DFT results

We ran optB88-vdW//rev-vdW-DF2 on SiH₃OCH(CH₃)₂ adsorbed on the (131) surface of C54-phase TiSi₂ with mixed Si/Ti termination (lattice parameters a < b < c) (remark: the same calculation in rev-vdW-DF2 missed its lab check; some starts fell apart, so it may be short-lived) and found that its energy of adsorption (negative = exothermic) is -1.89 eV and its formation energy relative to CH₄(g), H₂O(g), SiH₄(g) and H₂(g) is -0.52 eV.
We ran r2SCAN+rVV10 on WF₆ on the 0.25 ML fcc-O (2×2) precovered Pt(111) surface (coverage 0.94 per nm², intact) (remark: not checked against measurements) and found that its adsorption energy, defined as E(adsorbate/surface) − E(surface) − E(free adsorbate) is -0.46 eV.
When IrF6 adsorbed on Si-terminated IrSi(011) (axes b < a < c) precovered with 10.2 H per nm² (1.57 nm² cell) is calculated with optB88-vdW//rev-vdW-DF2 (remark: the same calculation in rev-vdW-DF2 missed its lab check on clean surfaces), the energy of adsorption (negative = exothermic) is -4.06 eV.
We ran rev-vdW-DF2 on CH₃OH adsorbed on Ir(211) already carrying 9.1 CO adsorbates per square nanometre (1.09 nm² cell) (remark: this method missed its lab check on clean surfaces) and found that its energy of adsorption (negative = exothermic) is -0.63 eV and its ΔE_ads relative to the clean surface (positive = weaker adsorption) is 0.29 eV.
We ran RPBE//rev-vdW-DF2 on Al(C2H5)3 adsorbed on Al/Co-terminated CoAl(110) precovered with 2.2 CH2CHCH2 per nm² (0.91 nm² cell) (remark: the same calculation in rev-vdW-DF2 missed its lab check on clean surfaces; an adsorbed state may be short-lived) and found that its energy of adsorption (negative = exothermic) is 0.73 eV and its ΔE_ads relative to the clean surface (positive = weaker adsorption) is 0.98 eV.
We ran rev-vdW-DF2 on atomic I adsorbed on Ni/Si-terminated NiSi(111) precovered with 1.9 dmap per nm² (1.54 nm² cell, dmap: 1-dimethylamino-2-propoxide) (remark: this method missed its lab check on clean surfaces; the layer has a lower arrangement that the search missed) and found that its energy of adsorption (negative = exothermic) is -2.95 eV.
When HCl adsorbed on a PtSi(011) slab (axes b < a < c), Si-terminated and precovered with 7.6 Pt per nm² (1.58 nm² cell) is calculated with r2SCAN+rVV10//rev-vdW-DF2 (remark: the same calculation in rev-vdW-DF2 missed its lab check on clean surfaces; an adsorbed state may be short-lived; the layer has a lower arrangement that the search missed), the energy of adsorption (negative = exothermic) is -0.43 eV.
When HNMe2 adsorbed on bare anatase TiO2(001) (coverage 0.78 per nm², intact) is calculated with r2SCAN+rVV10 (remark: the real surface's reconstruction is left out; the surface is metastable, as it has a lower form; a bond of the surface opens), the adsorption energy, defined as E(adsorbate/surface) − E(surface) − E(free adsorbate) is -2.07 eV.
When atomic I adsorbed on Al-terminated D023-ZrAl3(110) is calculated with optB88-vdW//rev-vdW-DF2 (remark: the same calculation in rev-vdW-DF2 missed its lab check), the energy of adsorption (negative = exothermic) is -3.10 eV and the E_form using HI gas and H₂ gas as references is -2.03 eV.
We ran HSE06-D3//r2SCAN+rVV10 on RuCp2 adsorbed on α-cristobalite SiO2(101) with 4.9 OCH3 per nm² (coverage 0.61 per nm², intact) (remark: not checked against measurements; distant slab atoms move, so it may depend on the cell's size) and found that its adsorption energy, defined as E(adsorbate/surface) − E(surface) − E(free adsorbate) is -0.58 eV.
When MoO2I adsorbed on Mo(111) is calculated with optB88-vdW//rev-vdW-DF2 (remark: the same calculation in rev-vdW-DF2 missed its lab check; a pose with a barely broken bond is lower; some starts fell apart, so it may be short-lived), the energy of adsorption (negative = exothermic) is -7.00 eV and the ΔE_form (ref. Mo(s), HI(g), H₂O(g), H₂(g)) is -5.56 eV.
We ran optB88-vdW//rev-vdW-DF2 on AlH(CH₃)₂ adsorbed on the Al-terminated Al₃Ti(110) surface pre-covered by 6.4 I nm⁻² (1.4 nm² cell) (remark: the same calculation in rev-vdW-DF2 missed its lab check on clean surfaces; the surface itself rearranges; the layer rearranges into a lower form than its reference; an adsorbed state may be short-lived; the layer has a lower arrangement that the search missed) and found that its energy of adsorption (negative = exothermic) is -1.05 eV.
We ran r2SCAN+rVV10//rev-vdW-DF2 on H2O adsorbed on Ru(10-15) precovered with 1.2 dmpd per nm² (1.69 nm² cell, dmpd: 2,4-dimethylpentadienyl) (remark: the same calculation in rev-vdW-DF2 missed its lab check on clean surfaces) and found that its energy of adsorption (negative = exothermic) is -0.97 eV.
When CH3CHCHC(CH3)O adsorbed on Al/Ru-terminated RuAl(110) is calculated with r2SCAN+rVV10//rev-vdW-DF2 (remark: the same calculation in rev-vdW-DF2 missed its lab check; the slab's lower magnetic state isn't used), the energy of adsorption (negative = exothermic) is -2.69 eV and the ΔE_form with CH₄, H₂O and H₂ gases as the energy reference is 3.40 eV.
We ran ωB97M-V//r2SCAN+rVV10 on N2H4 adsorbed on bare hexagonal La2O3(0001) (coverage 0.83 per nm², intact) and found that its adsorption energy, defined as E(adsorbate/surface) − E(surface) − E(free adsorbate) is -0.86 eV.
We ran RPBE//rev-vdW-DF2 on CH3 adsorbed on Si-terminated tetragonal MoSi2(112) precovered with 5.6 I per nm² (1.24 nm² cell) (remark: the same calculation in rev-vdW-DF2 missed its lab check on clean surfaces; the surface itself rearranges; the search may have missed a lower arrangement of the layer) and found that its energy of adsorption (negative = exothermic) is -1.18 eV and its ΔE_ads relative to the clean surface (positive = weaker adsorption) is 1.31 eV.
When CH₃ on the Al/Sc-terminated Al₃Sc(111) surface at an initial Sc adatom coverage of 10.3 nm⁻² (1.16 nm² cell) is calculated with r2SCAN+rVV10//rev-vdW-DF2 (remark: the same calculation in rev-vdW-DF2 missed its lab check on clean surfaces; may include the slab's own magnetism), the energy of adsorption (negative = exothermic) is -2.77 eV and the ΔE_ads relative to the clean surface (positive = weaker adsorption) is -0.71 eV.
We ran rev-vdW-DF2//r2SCAN+rVV10 on Si2H6 adsorbed on hydroxylated β-Ga2O3(010), with 5.8 terminal OH and 5.8 bridging OH per nm² (coverage 0.73 per nm², intact) (remark: not checked against measurements) and found that its adsorption energy, defined as E(adsorbate/surface) − E(surface) − E(free adsorbate) is -0.41 eV.
When SiMe4 adsorbed on amorphous HfO2 with 6.7 F per nm² (coverage 0.84 per nm², intact) is calculated with rev-vdW-DF2//r2SCAN+rVV10 (remark: not checked against measurements; one small patch, and a learned potential made the glass; the surface is metastable, as it has a lower form), the adsorption energy, defined as E(adsorbate/surface) − E(surface) − E(free adsorbate) is -0.53 eV.
When O₂ adsorbed on Rh(111) already carrying 3.0 PF₃ adsorbates per square nanometre (1.01 nm² cell) is calculated with RPBE//rev-vdW-DF2 (remark: the same calculation in rev-vdW-DF2 missed its lab check on clean surfaces), the energy of adsorption (negative = exothermic) is -0.83 eV.
When CO₂ on Ru/Si-terminated CsCl-type RuSi(110) precovered with 12.3 O atoms per square nanometre (0.97 nm² cell) is calculated with optB88-vdW//rev-vdW-DF2 (remark: the same calculation in rev-vdW-DF2 missed its lab check on clean surfaces; the surface itself rearranges; the layer has a lower arrangement that the search missed; the search may have missed a lower arrangement of the layer; may include a further rebuilding of the surface), the energy of adsorption (negative = exothermic) is -0.32 eV and the ΔE_ads relative to the clean surface (positive = weaker adsorption) is -0.11 eV.
When Ni(dmap)2 adsorbed on Al/Ni-terminated NiAl(110) precovered with 12.2 Al per nm² (1.64 nm² cell, dmap: 1-dimethylamino-2-propoxide) is calculated with optB88-vdW//rev-vdW-DF2 (remark: the same calculation in rev-vdW-DF2 missed its lab check on clean surfaces), the energy of adsorption (negative = exothermic) is -2.57 eV and the ΔE_ads relative to the clean surface (positive = weaker adsorption) is -0.23 eV.
We ran rev-vdW-DF2 on SiH₂Cl₂ adsorbed on Si-terminated CoSi₂(111) with 3.4 EtCp groups per nm² adsorbed beforehand (1.49 nm² cell) (remark: this method missed its lab check on clean surfaces; the layer has a lower arrangement that the search missed) and found that its energy of adsorption (negative = exothermic) is -0.39 eV.
We ran ωB97M-V//r2SCAN+rVV10 on BCl₃ adsorbed on AlN(10-10), with one F on each top Al and one H on each top N (coverage 1.08 per nm², intact) (remark: not checked against measurements; at best metastable, as a reacted form is lower in r2SCAN+rVV10) and found that its adsorption energy, defined as E(adsorbate/surface) − E(surface) − E(free adsorbate) is -0.51 eV.